Simulation summary

r²SCAN gives TaCu$_2$AgS$_4$ (No. 111) a formation energy per atom of -0.68 eV per atom.

r²SCAN predicts that CoHf$_2$As (No. 11) has a formation energy per atom of -0.76 eV per atom.

r²SCAN predicts that Ta$_3$Ge (No. 82) has a formation energy per atom of -0.31 eV per atom.

r²SCAN predicts that Y$_4$Si$_2$O$_7$S$_3$ (No. 141) has a formation energy per atom of -3.17 eV per atom.

r2SCAN+rVV10 gives CrAsSe$_3$ (No. 12) a formation energy per atom of -0.44 eV per atom.

r²SCAN gives Th$_5$Ge$_4$Se (No. 71) a formation energy per atom of -1.13 eV per atom.

r²SCAN gives ZrNa$_2$Te$_3$ (No. 12) a formation energy per atom of -1.14 eV per atom.

r²SCAN gives Sc3SiTe2 (R-3m) a formation energy per atom of -1.19 eV per atom.

HSE06 gives Th$_2$N$_3$H (No. 156) a formation energy per atom of -1.38 eV per atom.

PBEsol predicts that Ti3InN (Pm-3m) has a formation energy per atom of -0.98 eV per atom.

r²SCAN predicts that Mg$_2$AgF$_5$ (No. 63) has a formation energy per atom of -3.12 eV per atom.

r2SCAN+U gives LiNiNbO4 (P4322) a formation energy per atom of -2.37 eV per atom.

r²SCAN predicts that Ti$_2$MgTe$_4$ (No. 12) has a formation energy per atom of -0.90 eV per atom.

r2SCANh predicts that BeLiAs (No. 129) has a formation energy per atom of -0.60 eV per atom.

r²SCAN predicts that Pt$_2$Y$_5$O$_{12}$ (No. 12) has a formation energy per atom of -2.80 eV per atom.

r²SCAN gives InHf$_4$C$_3$ (No. 194) a formation energy per atom of -0.97 eV per atom.

r2SCAN+U gives CrLaPO$_6$ (No. 9) a formation energy per atom of -2.70 eV per atom.

HSE06 gives ordered MgSe$_{0.2}$S$_{0.8}$ (No. 166) a formation energy per atom of -1.54 eV per atom.

r2SCAN+U predicts that Ba2Ti6O13 (C2/m) has a formation energy per atom of -3.35 eV per atom.

r2SCAN+U predicts that A-site-ordered perovskite YCu3Mn4O12 (Im-3) has a formation energy per atom of -1.86 eV per atom.

r2SCAN+U predicts that γ-LiFeO2 (I41/amd) has a formation energy per atom of -1.95 eV per atom. In experiments on LiFeO2 (cubic, Fm-3m), the formation enthalpy is -769 kJ/mol (298 K).

r2SCAN+rVV10 gives kermesite (Sb$_2$OS$_2$) a formation energy per atom of -0.70 eV per atom.

HSE06+D3 gives (CH$_3$NH$_3$)$_2$HgI$_4$ (No. 64) a formation energy per atom of -0.35 eV per atom.

r²SCAN gives BaMgGe (P4/nmm) a formation energy per atom of -0.65 eV per atom.

r²SCAN predicts that Zn2SnGeN4 (Pc) has a formation energy per atom of -0.21 eV per atom.

r2SCAN+D4 gives Bi4Te5S (Cm) a formation energy per atom of -0.28 eV per atom.

r²SCAN gives BeCdTe$_2$ (No. 122) a formation energy per atom of -0.49 eV per atom.

r²SCAN predicts that KSr(CO3)F (P-6m2) has a formation energy per atom of -2.60 eV per atom.

r2SCAN+U gives spinel MnFe2O4 (Fd-3m) a formation energy per atom of -1.83 eV per atom. Experimentally, it has a formation enthalpy of -1228.8 kJ/mol (cubic, 298 K).

r2SCANh gives GaInZnO$_4$ (No. 160) a formation energy per atom of -1.90 eV per atom.

r²SCAN predicts that RbK2TbV2O8 (P-3m1) has a formation energy per atom of -2.82 eV per atom.

r²SCAN gives MgCr2Se4 (Fd-3m) a formation energy per atom of -1.03 eV per atom.